First-principles data

When In replacing Au (5-fold site) in AgAu$_3$Ga$_4$Sr$_2$ (space group C222) (sublattice concentration 1/9) is calculated with vdW-DF2, the substitution energy is 0.98 eV.

When Zr replacing Nb (site 1 of 2) in IrNb (space group Pmma) (sublattice concentration 1/12) is calculated with LDA (remark: doubtful: it includes the strain energy of another functional's geometry), the substitution energy is -0.21 eV.

We ran r²SCAN on Ni replacing Pt in BaPtTi (space group P4/nmm) (sublattice concentration 1/8) and found that its substitution energy is 2.03 eV.

When I substituting for Br (site 2 of 3) in K2TeBr6 (space group P21/c) (1 in 24) is calculated with TM (remark: doubtful: it includes the strain energy of another functional's geometry), the substitution energy is 0.41 eV.

We ran PBEsol on As replacing Ge (7-fold site) in Al$_6$Ge$_4$PtY$_2$ (space group R-3m) (sublattice concentration 1/16) (remark: doubtful) and found that its substitution energy is -0.29 eV.

We ran PBEsol on Co replacing Cu (site 4 of 5) in Cu$_5$Pt$_6$ (space group P1) (sublattice concentration 1/15) and found that its substitution energy is 0.53 eV.

We ran r2SCAN+rVV10 on a Pd substitutional in face-centered cubic Ru (sublattice concentration 1/27) and found that its substitution energy is 0.23 eV.

When Si substituting for In (8-fold site) in Sr3Mg2In9 (space group C2/m) (1 in 18) is calculated with rev-vdW-DF2 (remark: doubtful: it includes the strain energy of another functional's geometry), the substitution energy is 0.94 eV.

We ran r²SCAN on Na substituting for Cu in Au3Cu (space group Pm-3m) (1 in 8) and found that its substitution energy is -0.71 eV.

When Nb replacing Si in β-O$_7$Si$_2$Y$_2$ (sublattice concentration 1/6) is calculated with HSE06, the substitution energy is 2.48 eV.

When Sr replacing Zr in 1T-Te$_2$Zr (sublattice concentration 1/9) is calculated with rev-vdW-DF2, the substitution energy is 0.81 eV.

We ran SevenNet-0 (machine-learned potential) on Zr replacing Ta in 2H-Se$_2$Ta (space group P6$_3$/mmc) (sublattice concentration 1/8) (remark: doubtful: it includes the strain energy of another functional's geometry) and found that its substitution energy is -1.09 eV.

We ran HSE06 on Ti substituting for Se in TeSeO4 (space group Cc) (1 in 4) and found that its substitution energy is -7.09 eV.

We ran PBEsol on Sr replacing Ca (11-fold site) in AuCa$_2$Ge$_2$ (space group C2/m) (sublattice concentration 1/12) and found that its substitution energy is 0.20 eV.

When Cl replacing B in α-B$_2$Mo (space group P6/mmm) (sublattice concentration 1/16) is calculated with PBEsol, the substitution energy is 4.97 eV.

We ran r²SCAN on F replacing O in AgCu$_2$O$_4$ (space group C2/c) (sublattice concentration 1/16) and found that its substitution energy is -1.43 eV.